CHGNet 0.3.0 (machine-learned potential) predicts that AlB2-type scandium diboride has a lowest optical phonon at the zone centre (negative if imaginary) of 280.2 cm⁻¹.
DFT-PBEsol gives cubic lanthanum aluminate in Pm-3m (-3% uniaxial strain along [110]) an energy relative to the unstrained cell of 11.70 meV/atom and a uniaxial stress, positive in tension of -11.64 GPa.
PBE+D3(BJ) predicts that hexagonal mercury selenide in P63/mmc has a density of 9.786 g/cm³, a mean distance to the nearest neighbour of 2.876 Å, a lattice constant a of 3.981 Å, a lattice constant c of 6.913 Å and a shortest distance from Hg to another atom of 2.876 Å. Measurements on HgSe (tiemannite, F-43m) find a density of 8.239 g/cm³ (X-ray).
DFT-r2SCAN gives cubic MnHf3O4F6 in Fm-3m a magnetic moment of 0.00 μB/atom.
MACE-MPA-0 (machine-learned potential) gives monoclinic cadmium mercury zinc telluride Cd3HgZnTe5 in Cm (remark: without LO-TO splitting) a highest zone-center phonon of 162 cm-1.
DFT-PBEsol gives trigonal WMoCSi in P3m1 (-1% biaxial strain in the (0001) plane) a strain normal to the (0001) plane of 0.685 %.
DFT-PBE gives tetragonal cesium gold chloride Cs2AuCl4 in I4/mmm a volume of 34.1 Å³/atom.
DFT-PBE predicts that tetragonal Fe-Ru-Ni compound Fe2RuNi in P4/mmm (remark: not the ground state) has a volume of 12.2 Å³/atom.